First-principles data

The (110) surface of Nb2Au3 [I4/mmm] (8.1 Å film) was studied in DFT (r2SCAN), where its work function Φ equals 4.44 eV.
A (001) film of HfCrP (t ≈ 8 Å, outermost Hf atoms replaced with Fe) was studied in DFT (PBEsol) (remark: doubtful), where its work function Φ equals 4.53 eV.
Within hybrid DFT (HSE06), the (110) face of Sr2Ir [No. 225] (film 12.6 angstroms in thickness) is found to have a work function Φ of 2.83 eV.
Within hybrid DFT (HSE06), the (100) face of YbNi2P2 [No. 139] (film 9.6 angstroms in thickness) is found to have a work function Φ of 4.06 eV.
Within r2SCAN+SOC, the (001) face of SrCa4Ag2 [No. 11] (film 8.2 angstroms in thickness) is found to have a work function Φ of 2.61 eV.
Within DFT (PBEsol), a (010) film of TaIr2 (t ≈ 12 Å, outermost Ir atoms replaced with Rh) is found to have a work function Φ of 4.78 eV.
A sheet of Hf2NbSnS8 [No. 10] (1 layer thick) was studied in rev-vdW-DF2, where its work function Φ equals 5.82 eV.
Within DFT (PBEsol), the (11-20) face of AuInSn2 [No. 160] (film 8.7 angstroms in thickness) is found to have a work function Φ of 4.10 eV.
Within v2-sregTM, the (100) face of CuZn2Al [No. 139] (film 7.5 angstroms in thickness) is found to have a work function Φ of 4.49 eV.
Within DFT (r2SCAN), the (010) face of Ni2Si (dinickel silicide) [No. 59] (film 7.5 angstroms in thickness) is found to have a work function Φ of 5.01 eV. In experiments on Ni2Si (Pnma), the work function is 4.79 eV (polycrystal).
The (010) face of Fe2HfSi2 [No. 57] (film 3.5 angstroms in thickness) was studied in vdW-DF-C09, where its work function Φ equals 4.25 eV.
The (001) surface of RuGa2 [Fddd] (10.8 Å film) was studied in DFT (PBEsol), where its work function Φ equals 4.46 eV.